Zn₂Al (#63) by DFT-PBEsol → density of states within about 0.4 eV of the Fermi energy 0.290 states/eV per atom, maximum phonon frequency at Γ (simulation cell) 332.3 1/cm